{"formula": "monoclinic Hf₂TaNbC₄", "sg": "C2/m", "case": "+1.5% biaxial strain parallel to (001)", "xc": "DFT (PBEsol)", "electronic density of states near the Fermi level (within about 0.2 eV) [states/eV per atom]": 0.304, "E_strain [meV per atom]": 10.36, "half-trace of the in-plane stress tensor (compression negative) [GPa]": 9.331}
{"formula": "trigonal ZrTi₂N₃", "sg": "P3̄m1", "case": "P3̄m1 chemical order, 17% hetero-pairs", "xc": "DFT (PBE)", "electronic density of states near the Fermi level (within about 0.4 eV) [states/eV per atom]": 0.376}